First-principles data

Compound & Symmetry & Case & Method & Result \\
\hline
CuRhTa$_2$ & P4/mmm, tetragonal & - & PBEsol & lowest optical phonon at the zone centre (negative if imaginary) 101.6 cm⁻¹; resistivity from phonons at 300 K (in the basal plane) 27.10 μΩ cm; resistivity from phonons at 300 K (along c) 32.13 μΩ cm; electron-phonon coupling constant λ 0.979; electrons' mean free path at 300 K 2.766 nm \\
Hg$_3$PbTeSe$_3$ & Cm, monoclinic & in the CdHg$_3$TeSe$_3$ lattice & r²SCAN & lowest optical phonon at the zone centre (negative if imaginary) 24.36 cm⁻¹ \\
ZnLa$_2$O$_4$ & I4/mmm, tetragonal & - & PBEsol & lowest optical phonon at the zone centre (negative if imaginary) 115.7 cm⁻¹ \\
ordered In$_{0.4}$Ga$_{0.6}$As$_{0.8}$P$_{0.2}$ & I$\bar{4}$m2, tetragonal & - & r²SCAN & lowest optical phonon at the zone centre (negative if imaginary) 52.39 cm⁻¹; mean lattice thermal conductivity at 300 K 21.65 W/(m K); lattice thermal conductivity across the c axis at 300 K 24.82 W/(m K); mean lattice thermal conductivity at 300 K with a single isotope of each element 21.87 W/(m K) \\
Mg2GeZnO4 & Pmm2 & - & PBEsol & lowest optical phonon at the zone centre (negative if imaginary) -236.9 cm⁻¹; mean electronic relative permittivity 5.767; long-wavelength refractive index (mean over directions) 2.401 \\
AgF & P63/mmc & +2.4% biaxial strain in the (0001) plane & PET-OMat-S (machine-learned potential) & lowest optical phonon at the zone centre (negative if imaginary) 50.81 cm⁻¹ \\
CuLaSi & P6$_3$/mmc, hexagonal & - & HSE06 & lowest optical phonon at the zone centre (negative if imaginary) 84.67 cm⁻¹ \\
In4AlSb3P2 & Cm & +1% biaxial strain in the (001) plane, other dimensions held & r²SCAN & lowest optical phonon at the zone centre (negative if imaginary) 41.66 cm⁻¹ \\